## initially bare monoclinic HfO2(-111), then modified (O replaced by 2 F: 5.3 per nm²), recoil ejection of HfF4 from the surface, kick along the outward normal to the group HfF4 as a whole with ligands that it shared with its neighbours, which has 3 Hf-O, 1 Hf-F and 4 F-Hf bonds to the surface and whose Hf lies 1.86 Å below the highest atom, 1.31 nm² cell at 0 K, one trajectory after a recoil of 15.76 eV
r2SCAN molecular dynamics results
remark: may be off, as the trajectory didn't conserve energy well
increase in potential energy at t = 153.32 fs: 9.91 eV
increase in potential energy at t = 189.13 fs: 10.68 eV
increase in potential energy at t = 228.13 fs: 10.75 eV
increase in potential energy at t = 272.27 fs: 11.09 eV

## β-Si3N4(0001) with 6.0 F and 6.0 NH per nm², one impact of a neutral 25 eV Ar atom, incident along the normal, aimed at a point 0.1 Å from the highest Si atom, on a line that passes 0.93 Å from F 1.1 Å above the top and 0.10 Å from Si 0.1 Å below the top, slab at 0 K, depths below the host's highest atom, negative above it
r2SCAN molecular dynamics results
remark: one trajectory, not a mean
increase in potential energy at t = 174.8 fs: 8.49 eV
increase in potential energy at t = 255.8 fs: 4.70 eV